Computed values

Crystal & Space group & Case & Theory & Result \\
\hline
hexagonal Sr$_3$Rh(CN)$_3$ & P6$_3$/m & - & r2SCAN meta-GGA & phonon thermal conductivity κ$_{ph}$ in the direction where it is highest, from the Boltzmann equation with r2SCAN at 300 K 2.49 W/(m K) \\
Ba2Zn3In5 & Ibam & (321) surface & r2SCAN meta-GGA & E$_{vac}$ − E$_F$ 3.58 eV \\
monoclinic HgZn$_2$Te$_3$ (mercury zinc telluride) & Cc & - & r2SCAN meta-GGA & total magnetic moment per atom 0.00 μB per atom \\
monoclinic Ca$_5$VO$_6$ (calcium vanadium oxide) & C2/m & - & r2SCAN meta-GGA & D$_{calc}$ 3.70 g/cc; E$_{hull}$ (compound itself excluded from the hull) 34 meV/atom \\
antiperovskite Y$_3$TlC & Pm$\bar{3}$m & - & r2SCAN, Reuss's bound at 300 K & r2SCAN Reuss-averaged bulk modulus at 300 K 80.4 GPa \\
orthorhombic CaAgAs (calcium silver arsenide) & Pnma & temperature: 300 & Boltzmann equation in the hybrid HSE06 & average κ$_L$ at 300 K (HSE06, BTE) 1.31 W/(m K); smallest principal value of the HSE06 BTE lattice thermal conductivity tensor at 300 K 1.19 W/(m K); lattice thermal conductivity anisotropy ratio κ$_{max}$/κ$_{min}$ at 300 K (BTE, HSE06) 1.29; average phonon linewidth-to-frequency ratio at 300 K from the Boltzmann transport equation with HSE06 3.50 %; HSE06 BTE fraction of phonon thermal conductivity arising from intermode tunneling at 300 K 18.00 % \\
orthorhombic Ca$_2$MoO$_4$ (calcium molybdenum oxide) & Pbca & - & r2SCAN+U & calculated band gap 1.58 eV \\
V4BeC2 & Cmcm & - & r2SCAN meta-GGA & total magnetic moment per atom 0.00 μB per atom \\
orthorhombic intermetallic TaW$_3$ (001) surface & Immm & - & r2SCAN+rVV10 & surface energy σ 3.73 J m⁻² \\
orthorhombic BeGeN$_2$ & Pna2$_1$ & - & Boltzmann equation in the hybrid HSE06 & HSE06 BTE fraction of phonon thermal conductivity arising from intermode tunneling at 300 K 0.20 %; κ$_L$,max/κ$_L$,min (HSE06, 300 K) 1.06; κ$_L$ along the lowest-κ$_L$ direction (HSE06, 300 K) 68.43 W/(m K); mode-averaged phonon linewidth normalized by frequency at 300 K with the HSE06 hybrid functional 0.2 %; average κ$_L$ at 300 K (HSE06, BTE) 70.87 W/(m K) \\
tetragonal RbAu$_4$Sb$_4$ (rubidium gold antimonide) & P4$_2$/nmc & - & r2SCAN+rVV10 & formation enthalpy -0.13 eV per atom \\
cubic ordered Mg$_{0.25}$Hg$_{0.75}$S & P$\bar{4}$3m & - & r2SCAN meta-GGA & phonon thermal conductivity κ$_{ph}$ in the direction where it is highest, from the Boltzmann equation with r2SCAN at 300 K 0.63 W/(m K) \\
Mg4TeSe2S & P-4m2 & - & Boltzmann equation in r2SCAN & relative coherence contribution to the lattice thermal conductivity at 300 K (BTE, r2SCAN) 0.66 %; highest-to-lowest directional ratio of lattice thermal conductivity κ$_l$ at 300 K obtained by solving the BTE with r2SCAN force constants 1.80; lowest directional κ$_L$ at 300 K (r2SCAN, phonon BTE) 6.86 W/(m K); ⟨Γ/ω⟩ (phonon BTE, r2SCAN, 300 K) 0.79 %; lattice thermal conductivity (κ$_{xx}$ + κ$_{yy}$ + κ$_{zz}$)/3 at 300 K (r2SCAN, BTE) 10.52 W/(m K) \\
monoclinic Sr$_3$La$_4$O$_9$ (strontium lanthanum oxide) & Cc & - & HSE06 hybrid DFT & mean atomic volume 16.3 Å3/atom \\
monoclinic Li$_2$ErCuBr$_6$ (lithium erbium copper bromide) & C2 & - & DFT (PBEsol) & D$_{calc}$ 4.62 g/cc; E$_{hull}$ (compound itself excluded from the hull) 35 meV/atom \\
orthorhombic intermetallic TiNi$_2$Cu & Pmmn & - & phonons alone in r2SCAN, at 300 K & electron λ$_{mfp}$ (300 K, r2SCAN, any SOC correction applied) 9.2 nm; intrinsic (phonon-limited) resistivity ρ at 300 K 14.13 μΩ·cm \\